First-principles data

Crystal  Space group  Theory  Remark  Result
Cu₈O₁₁  Fdd2  r2SCAN  the magnetic order is undecided  largest local moment 0.27 μB; saturation magnetisation μ_0M_s 0.10 T; absolute DOS spin polarization at EF 53 %; energy by which FM order is favored over the best competing order 0.0 meV per magnetic atom
InNbWN4  C2  r2SCAN  -  net magnetic moment μ 0.00 μB per atom
Zn₂MoO₅  P2₁/m  r2SCAN  -  E_form -1.85 eV per atom
PtTiTe₄  P3̄m1  r2SCAN  the magnetic order is undecided  net magnetic moment μ 0.03 μB per atom